Q: What does HSE06 give for substitutional Cd on the Ga site (CdGa) (site 1 of 3) in Ga₃In₃As₂Sb₄ [Pmm2] (1/6 substitution)?
A: The theoretical E_LUMO − E_HOMO is 0.000 eV.

Q: What does LDA give for ordered MgIn₀.₇₅Ga₀.₂₅ (110) [P4/mmm] (9.1 Å slab) (remark: doubtful: it includes the strain energy of another functional's geometry)?
A: The surface energy σ is 0.73 J/m2.

Q: What does PBEsol give for the neutral Sc vacancy (VSc) (site 1 of 2) in In₃Sc₂YN₆ [Cm] (simulation box of 24 atoms) (remark: doubtful: the moment doesn't fit the electron count, so bands are partly filled on this k-mesh)?
A: The total spin moment ms of the cell is 1.712 Bohr magnetons and the largest local magnetic moment (spin contribution) is 0.174 Bohr magnetons.

Task: estimate the PET-OMat-S (machine-learned potential) result for the (11-20) surface of NbW2AlN4 [P3m1] (7.5 Å film).
Answer: surface energy σ 1.27 J/m2